PET-OMat-S (machine-learned potential) gives monoclinic NiPt3Ge2Si2 (space group #6) (-3% (001) biaxial strain) an E(ε) − E(0) of 20.27 meV per atom and an average of the two in-plane principal stresses (tension taken as positive) of -7.138 GPa.
Measurements on unstrained GaInO3 (β-Ga2O3 type, C2/m) find a band gap of 3.3 eV (approximate). PBE predicts that rhombohedral GaInO3 (space group #148) (+3.38% shear deformation between [1-100] and [11-20]) has a calculated minimum direct band gap of 1.609 eV.